Computed values

| formula | space group | system | functional | remark | result |
|---|---|---|---|---|---|
| bond scission CH3CH(CH3)OH(a) → CH3CH(CH2)OH(a) + H(a) on Mo(110) with an ethylbenzene adlayer of 1.7 molecules/nm² | - | 1.75 nm² cell, PhEt: ethylbenzene | harmonic transition-state theory on rev-vdW-DF2 | this method missed its lab check on clean surfaces' barriers; the search may have missed a lower arrangement of the layer; any barrier to entering the layer is left out; may be too fast, as any rise to the separated fragments isn't counted | log10 of the probability of reaction per impinging gas molecule at 300 °C, provided the layer does not block it -2.9 |
| interstitial O near the a-HfO2/a-Al2O3 interface | - | within amorphous Al2O3, 1.5 Å off interface 1, attached to 2 O in charge state q = +2, to 2 Al and 1 Hf in charge state q = -2 | HSE06 | one site in one model; the glass itself may hold the carrier; this method missed its lab check; includes rebonding | mass-weighted displacement ΔQ between charge states +2 and 0 10.2 amu^½ Å |
| ordered Hf0.5Zr0.5O2 | No. 7 | Mg_Hf-Sr_Hf complex, polar orthorhombic phase, Hf and Zr in alternate (001) planes, charge -1, spin 1/2, about C1 symmetry, nucleus: Sr with 7 O at 2.32 to 2.49 Å, part of the defect, 3.2 Å from the atom with the most spin | HSE06 | this charge is never the stable one; the isotropic part lacks core polarization | principal HFCC A(⁸⁷Sr), smallest in magnitude -5.80 MHz; ⁸⁷Sr A-tensor principal component (second largest in magnitude) -5.84 MHz; principal HFCC A(⁸⁷Sr), greatest in magnitude -16.1 MHz |
| step AlH(CH3)2* → Al(CH3)2* + H* on Cp-precovered NiAl(110) (Al/Ni termination, 3.7 Cp nm⁻²) | - | lateral cell area: 1.64 nm² | rev-vdW-DF2 | this method missed its lab check on clean surfaces' barriers; the layer rearranges into a higher form than its reference, and a lower one may exist | ETS − EIS, with the adsorbed reactant as initial state 0.34 eV |
| near-interface Ga dangling bond with three As back-bonds at HfO2/GaAs(110) | - | 1.0 Å into the GaAs from interface 1, the upper (110) face of GaAs against HfO2, total charge 0, reaction: Ga-H → bare Ga + H in a nearby bond | HISS | one path at one site in one model; the bonds that change differ from those named; not checked against measurements | barrier for the forward reaction 1.98 eV; activation energy for the reverse reaction, Ea,r 0.65 eV; reaction energy (negative = exothermic) 1.33 eV |
| fluorinated m-ZrO2 (-111) surface with 18.0 F per nm² | - | etch step *ZrF4 + *O + HF(g) + HF(g) → *ZrF4-F + *O-H + HF(g) (HF splitting its H-F bond over ZrF4 and O, with a second HF as the proton's relay), r(Zr–O) 1.97, 1.99 and 2.24 Å, r(Zr–F) 2.02, 2.07, 2.16 and 2.36 Å in the initial state, 1.33 nm² cell | r2SCAN+rVV10 | not checked against measurements; a better way to the gas may need less; the surface is metastable, as it has a lower form | max(E_later − E_earlier) over all pairs of states on the reaction pathway, desorption included 1.69 eV |
| amorphous mixed oxide of indium, gallium and zinc in the atomic proportions 2:3:1 | - | Zn atom (neighbours O at 1.94, 1.96 and 2.02 Å; H at 1.69 Å; nearest metal Ga at 3.08 Å; 1.69 Å from the defect) at an O vacancy holding one H (charge 0; as H on metal; the missing O was bonded to 1 In, 1 Ga and 1 Zn; nearest metals Ga at 1.9 Å, Zn at 2.0 Å, In at 2.1 Å, In at 3.2 Å and In at 3.2 Å) | LAK on r2SCAN geometries | a learned potential made the glass; it may ionize in a larger cell; this form is never the stable one in HSE06 | l = 0 component of the spin population in the atom's PAW augmentation sphere 0.011 electrons; p-projected spin density integrated over the atomic PAW sphere 0.010 electrons; atomic d spin population ρd within the PAW radius 0.003 electrons |
| C | No. 227 | Li_i, defect charge of -1 | r2SCAN + T-matrix | not checked against measurements | lowest-lying phonon scattering resonance frequency, phase-shift derived, sharp or broad 16 THz |
| SiH3Cl(ads) → SiH3(ads) + Cl(ads) on C54 TiSi2(111) (Si termination, CH3 precoverage 10.3 nm⁻²) | - | lateral cell area: 1.36 nm² | r2SCAN+rVV10//rev-vdW-DF2 | the same calculation in rev-vdW-DF2 missed its lab check on clean surfaces' barriers; the surface itself rearranges; the layer rearranges into a lower form than its reference; the layer has a lower arrangement that the search missed; counts from the reactant's rearranged layer; the top may be too high, as its layer is in a higher form than the reactant's; may include a further rebuilding of the surface; the barrier may be too low, as DFT didn't follow the whole path | ETS − EIS, with the adsorbed reactant as initial state 2.41 eV |
| amorphous mixed oxide of indium, gallium and zinc in the atomic proportions 1:2:1 | - | Ga atom (neighbours O at 1.97, 1.99, 2.00 and 2.00 Å; H at 1.57 Å; nearest metal Ga at 2.99 Å; 1.57 Å from the defect) at interstitial H (charge -1; as H on metal; nearest metals Ga at 1.6 Å, Ga at 2.7 Å, Ga at 2.9 Å, Zn at 3.2 Å and Zn at 3.4 Å) | r2SCAN ΔSCF | not checked against measurements; a learned potential made the glass; usually not the lowest form at this charge; without the cell's charged background, about 0.2 eV higher per unit of positive charge | Ga 2p XPS binding energy shift vs. the mean over Ga atoms in the defect-free film -0.06 eV |
| amorphous mixed oxide of indium, gallium and zinc in the atomic proportions 4:1:1 | - | O atom (bonded to 1 In and 2 Ga; 3.22 Å from the defect) at an O vacancy (charge +2; the missing O was bonded to 2 In and 1 Ga; nearest metals In at 2.3 Å, Ga at 2.6 Å, In at 2.8 Å, Zn at 3.0 Å and In at 3.8 Å) | r²SCAN | not checked against measurements; a learned potential made the glass; without the cell's charged background, about 0.2 eV higher per unit of positive charge; with the core hole its sign may differ | initial-state chemical shift of the O 1s binding energy from its mean in the defect-free film 0.06 eV; O 1s BE shift (initial state only, same atom, defective minus pristine) 0.00 eV |
| Ni3Si | No. 221 | germanium diffusing by the vacancy mechanism, initial Ge substitution on the Ni sublattice with an Ni vacancy, most stable pair places Ge on a Si site, chemical-potential bounds set by the pure elements or zero vacancy formation energy, no other compounds considered | RPBE on r2SCAN geometries | the same calculation in r2SCAN missed its lab check; an upper bound; diffusion in real samples may be far faster | activation energy of diffusion with equilibrium vacancies, Ni-rich 2.05 eV; activation energy of diffusion with equilibrium vacancies, Si-rich 1.49 eV |
| Ti cluster of 4 atoms on β-Si3N4(10-10) carrying 4.5 NH2/nm² and 4.5 NH/nm² | - | minimum-energy configuration found, non-reacted with the surface | rev-vdW-DF2 | the same calculation in r2SCAN+rVV10 missed its lab check; rests on an intact structure that is metastable against reacting with the surface | excess energy per atom relative to the bulk metal 2.02 eV; Eb = (E_slab + n E_atom − E_cluster/slab)/n 3.36 eV; energy cost of dividing into two surface-bound clusters with 2 and 2 atoms 3.37 eV |
| Ir interstitial in a-GeSe2 | - | q = +1, average of the lowest-energy sites of the cells | r²SCAN | this method missed its lab check; a learned potential made the glass; the guest binds to a flaw of the glass in some cells | nearest-neighbor distance of Ir 2.38 angstrom |
| oxidative-addition intermediate for RhCl(CO)(g) + SiHCl3(g) → RhH(SiCl3)Cl(CO)(g) | - | total spin 1, having the pre-existing bonds as well as the new ones | PW6B95-D3(BJ)//ωB97X-D3(BJ) | not checked against measurements | ΔH_298 with respect to the isolated reactants -36.6 kJ/mol |
| amorphous In-Zn-O with In:Zn = 1:2 | - | Zn atom (neighbours O at 1.91, 1.96, 2.01 and 2.01 Å; nearest metal In at 2.86 Å; 2.46 Å from the defect) at interstitial H (charge +1; as a hydroxyl; nearest metals Zn at 2.4 Å, Zn at 2.5 Å, Zn at 2.6 Å, In at 2.7 Å and Zn at 3.0 Å) | r2SCAN ΔSCF | not checked against measurements; a learned potential made the glass; without the cell's charged background, about 0.2 eV higher per unit of positive charge | Zn 2p XPS binding energy shift vs. the mean over Zn atoms in the defect-free film 0.10 eV |
| Si DB with Si_2O backbonding near the HfSiO4/Si(001) interface | - | 0.7 Å into the Si from interface 1, the upper (001) face of Si against HfSiO4, total charge 0, reaction: Si-H + H′2 → Si-H′ + HH′ | r2SCAN+rVV10 + transition-state theory with a kT/h prefactor | one path at one site in one model; the same calculation in HSE06 missed its lab check | log₁₀ of the forward reaction rate (s⁻¹) including zero-point energy at 125 °C -13.9; log₁₀ of the forward reaction rate (s⁻¹) including zero-point energy at 400 °C -2.7 |
| am-In2O3 | - | O atom (bonded to 4 In; 2.92 Å from the defect) at interstitial H (charge -1; as a hydroxyl; nearest metals In at 2.4 Å, In at 2.5 Å, In at 2.7 Å, In at 2.9 Å and In at 2.9 Å) | HSE06 on r2SCAN geometries | such values missed their lab check; a learned potential made the glass; it may ionize in a larger cell; metals trap two of the electrons, and in HSE06 such forms are almost never as stable as charge +1; includes a lasting rearrangement of the glass | ¹⁷O NMR quadrupolar coupling parameter C_Q -1.07 MHz |
| reactant complex (RC) of the protolysis Ta(OH)3Cl2(g) + H2O(g) → Ta(OH)4Cl(g) + HCl(g) | - | 2S+1 = 1 | PBE0-D3(BJ)//ωB97X-D3(BJ) | not checked against measurements | ΔH_298 with respect to the isolated reactants -58.1 kJ/mol |
| gaseous SiH2(OtBu) | - | name: (tert-butoxo)dihydridosilicon | binary-encounter-Bethe (BEB) theory on Hartree-Fock orbitals with an ωB97M-V threshold | this method missed its lab check | peak value of the total electron ionisation cross-section Q_ion 15.5 Å² |
| antiparallel bilayer MgI2 with AbC AcB stacking | - | stacking sequence read from the bottom up, capital letters denote anions | rev-vdW-DF2 with spin-orbit coupling | not checked against measurements | calculated Eg 3.15 eV |
| diamond (Fd-3m) with Si on 3.12% of the C sites (5.5×10²¹ cm⁻³) | - | periodic array of neutral dopants, at the undoped r2SCAN lattice, no spin-orbit coupling | HSE06 on r2SCAN geometries | this method missed its lab check | calculated shift in bandgap energy from the undoped to the doped crystal (host-like band edges) -0.324 eV |
| P substituting for Co at the symmetric Σ3 [1-10] tilt grain boundary with (112) boundary plane in fluorite CoSi2 | - | Co substitutional site, 3.2 Å off the boundary plane, 1 solute/1.04 nm² | r²SCAN | not checked against measurements | bulk-to-segregation-site energy difference for the solute, substitutional in bulk CoSi2 as reference (negative = exothermic segregation) 0.64 eV |
| O-precovered W(110) (θ_O = 0.5 ML, 2×1, threefold hollows) after Cl adsorption to a coverage of 3.5 nm⁻² | - | reaction Cl(g) → Cl(surface), A = 1.13 nm² per surface cell | RPBE//r2SCAN+rVV10 | r2SCAN+rVV10 missed its lab check | average reaction energy from zero to this coverage -3.10 eV |